| crystal | symmetry | theory | R at λ = 450 nm [%] | R at λ = 550 nm [%] | R at λ = 633 nm [%] | R at λ = 650 nm [%] |
|---|---|---|---|---|---|---|
| monoclinic YScPt$_2$ | P2$_1$/m | DFT (r2SCAN) | 42 | 57 | 60 | 60 |
| tetragonal Y$_5$AlSe$_4$ | I4/m | DFT (r2SCAN) | 33 | 34 | 38 | 39 |
| hexagonal LaGaBi$_2$ | P6/mmm | r²SCAN+rVV10 | 48 | 52 | 55 | 55 |
| tetragonal ZrPd$_5$Al$_4$ | P4/mmm | DFT (r2SCAN) | 27 | 56 | 67 | 68 |